Calculated properties

Formula; Space group; Theory; Bulk modulus [GPa]; lab value
MgZrAu₂; P6₃/mmc; GGA-PBEsol; 128; -
NiIr7; Fm-3m; PET-OMat-S (machine-learned potential); 309; -
PdPtAs₄; P2₁/c; GGA-PBEsol; 142; -
SrPt₂Hg₃; P6/mmm; GGA-PBEsol; 94; -
ordered Sc₀.₂Ga₀.₂Al₀.₆N; Imm2; PET-OMat-S (machine-learned potential); 172; -
BiSb3O6; Pc; GGA-PBEsol; 29; -
In₃As₂Sb; I4̄m2; GGA-PBEsol; 51; -
Ag₂PbI₄; C2/m; GGA-PBEsol; 14; -
AlB2-type zirconium boride; P6/mmm; GGA-PBEsol; 251; bulk modulus 218 GPa
Cu2CdSnS2Se2; C2; MACE-MPA-0 (machine-learned potential); 55; -
RbCa₂TaO₅; Immm; SevenNet-l3i5 (machine-learned potential); 110; -
ordered Sn₀.₂Ge₀.₁Si₀.₇; Imm2; r²SCAN; 80; -